DFT results

DFT (PBE) predicts that Cr2Nb4Si5 [Ibam, No. 72] has a net magnetic moment μ of 0.06 μB per atom.

PBE+U gives Pb2Mn3O8 [R-3m, No. 166] a net magnetic moment μ of 0.69 μB per atom.